{"compound": "normal near-interfacial Ge-Ge bond in a nitrided-GeO2-on-Ge structure ((001) orientation)", "system": "1.1 Å into the Ge from interface 2, total charge 0, reaction: among the atoms of Ge-Ge + H2O, a step that breaks Ge-Ge and O-H and forms Ge-H and Ge-H", "method": "RPBE", "remark": "one path at one site in one model; a more direct path may be much lower; not checked against measurements", "ΔE‡ (forward) [eV]": 2.04, "reverse energy barrier [eV]": 1.07}
{"compound": "threefold-coordinated Si with two O and one Si neighbours and an unpaired dangling bond, near the SiO2/Si(110) interface", "system": "1.4 Å into the amorphous SiO2 from interface 1, total charge 0, reaction: Si-H + H2O → Si-OH + H2", "method": "RPBE", "remark": "one path at one site in one model; not checked against measurements", "ΔE‡ (forward) [eV]": 1.67}
{"compound": "regular network O atom close to the interface of amorphous HfO2 on amorphous In3GaZn2O8", "system": "5.5 Å into the amorphous HfO2 from interface 1, total charge +1, reaction: O-H → H on another O, sought towards the channel's middle", "method": "r²SCAN", "remark": "one path at one site in one model; may include a change elsewhere in the stack; not checked against measurements", "ΔE‡ (forward) [eV]": 0.29}
{"compound": "V_O near the a-Al2O3/a-InGaZnO4 interface", "system": "5.1 Å into the amorphous Al2O3 from interface 2, total charge 0, reaction: the O vacancy + H2 → 2 H on its cations", "method": "HSE06", "remark": "one path at one site in one model; not checked against measurements", "ΔE‡ (forward) [eV]": 0.65, "reverse energy barrier [eV]": 1.74, "total-energy change from initial to final state [eV]": -1.08}
{"compound": "V_O near the interface of Al2O3 with cation-terminated In0.5Ga0.5As(001)", "system": "5.8 Å into the amorphous Al2O3 from interface 1, the upper cation-terminated (001) face of In0.5Ga0.5As against Al2O3, total charge +2, reaction: H in the O vacancy + H on a nearby anion → the vacancy + H2", "method": "r²SCAN", "remark": "one path at one site in one model; not checked against measurements", "ΔE‡ (forward) [eV]": 0.39, "reverse energy barrier [eV]": 0.04, "total-energy change from initial to final state [eV]": 0.34}
{"compound": "SiO2 on strained Si0.75Ge0.25(001), lattice-matched in-plane to Si", "system": "Si dangling bond (backed by two Si and one Ge, a centre of the Pb family) near the interface, 0.9 Å into the Si0.75Ge0.25 from interface 1, total charge 0, reaction: Si• + HF → Si-F + H", "method": "RPBE", "remark": "one path at one site in one model; the released atom ends up bonded, not free; not checked against measurements", "ΔE‡ (forward) [eV]": 1.37}
{"compound": "•Si≡(Ge,O,Si) dangling bond near the interface of the HfO2/SiO2/Si0.75Ge0.25(001) stack with the Si0.75Ge0.25 strained to Si", "system": "0.6 Å into the Si0.75Ge0.25 from interface 1, the upper (001) face of Si0.75Ge0.25 against SiO2, total charge 0, reaction: Si• + HF → Si-F + H", "method": "RPBE", "remark": "one path at one site in one model; the released atom ends up bonded, not free; the reactants have a lower arrangement; not checked against measurements", "ΔE‡ (forward) [eV]": 0.83, "total-energy change from initial to final state [eV]": -0.71}
{"compound": "C dangling bond (backed by three C) near the interface of SiO2 on diamond(111)", "system": "0.8 Å into the diamond from interface 2, total charge 0, reaction: C• + H2 → C-H + H", "method": "LC-ωPBE", "remark": "one path at one site in one model; not checked against measurements", "ΔE‡ (forward) [eV]": 0.15, "reverse energy barrier [eV]": 0.46, "total-energy change from initial to final state [eV]": -0.32}